{"formula": "monoclinic Ga2S3", "sg": "Cc", "xc": "hybrid DFT (HSE06)", "calculated widest gap in the density of states around EF [eV]": 2.921, "calculated E_LUMO − E_HOMO [eV]": 2.921, "experiment": "band gap 3.2 eV"}
{"formula": "CsGdTe₃Zn", "sg": "#63", "case": "neutral point defect V_Gd, supercell of 36 atoms", "xc": "r²SCAN0", "remark": "doubtful: the k-mesh, or the interpolation on it, may be too coarse", "calculated widest gap in the density of states around EF [eV]": 1.683, "experiment": "undoped CsGdTe3Zn (orthorhombic, Cmcm): band gap 2.12 eV (approximate)"}
{"formula": "LAO", "sg": "#74", "case": "point defect Ge_Al, 25% Ge-doped", "xc": "r²SCAN+D3(BJ)", "calculated widest gap in the density of states around EF [eV]": 4.162, "calculated E_LUMO − E_HOMO [eV]": 0.000, "experiment": "undoped LaAlO3 (perovskite, R-3c): band gap 5.6 eV"}
{"formula": "Al2PAs", "sg": "P3m1", "case": "Si substituting for Al (site 5 of 8), 1 in 32", "xc": "hybrid DFT (HSE06)", "remark": "doubtful", "calculated widest gap in the density of states around EF [eV]": 1.193, "net μ_spin per cell [μ_B]": 0.500, "largest on-site spin moment [μ_B]": 0.018}
{"formula": "Al₆As₃GaP₄", "sg": "#160", "case": "neutral point defect Hᵢ, supercell of 42 atoms", "xc": "hybrid DFT (HSE06)", "remark": "doubtful", "calculated widest gap in the density of states around EF [eV]": 1.156, "net μ_spin per cell [μ_B]": 0.500, "largest on-site spin moment [μ_B]": 0.046}
{"formula": "Ga3Al2N2P3", "sg": "Cm", "case": "As substituting for N (next to 2 Al and 2 Ga), 1 in 6", "xc": "hybrid DFT (HSE06)", "calculated widest gap in the density of states around EF [eV]": 1.300, "calculated E_LUMO − E_HOMO [eV]": 1.300}
{"formula": "RbSe", "sg": "P31m", "case": "Te substituting for Se (site 2 of 2), 1 in 18", "xc": "DFT-PBEsol", "calculated widest gap in the density of states around EF [eV]": 0.728, "calculated E_LUMO − E_HOMO [eV]": 0.728}
{"formula": "BaGa₄O₇", "sg": "#31", "xc": "hybrid DFT (HSE06)", "calculated widest gap in the density of states around EF [eV]": 4.591, "calculated E_LUMO − E_HOMO [eV]": 4.591}